Simulation summary

## tetragonal CdAlInTe<sub>4</sub> in #82
PET-OMat-S+D3(BJ) (machine-learned potential) results
modulus of rigidity (Hill average): 16.84 GPa
aggregate Young's modulus Y (VRH): 42.84 GPa
elastic stiffness c11: 44.55 GPa
elastic stiffness c12: 25.38 GPa
elastic stiffness c13: 24.54 GPa
elastic stiffness c33: 43.35 GPa

## cubic manganese (Mn) in #225
MEAM (force field) results
modulus of rigidity (Hill average): 39.65 GPa
aggregate Young's modulus Y (VRH): 108.5 GPa
elastic stiffness c11: 162.6 GPa
elastic stiffness c12: 123.2 GPa
elastic stiffness c44: 63.07 GPa
polycrystalline Poisson's ratio ν (Hill average): 0.367
measured: Mn (I-43m): shear modulus = 76.5 GPa, Young's modulus = 191 GPa (293 K, annealed); Mn (cubic): Poisson's ratio = 0.24